First-principles data

Q: What does DD-RSH-CAM give for a H_i center in monoclinic arsenic telluride?
A: The nearest-neighbour H–Te distance, charge state +1 is 1.73 Å and the nearest-neighbour H–As distance, charge state -1 is 1.56 Å.

Task: estimate the hybrid DFT (HSE06) result for a H_Te center in trigonal tellurium.
Answer: nearest-neighbour H–Te distance, charge state +1 1.69 Å, Δr(H) from the lattice site, q = +1 1.26 Å, nearest-neighbour H–Te distance, charge state -1 1.68 Å and Δr(H) from the lattice site, q = -1 1.22 Å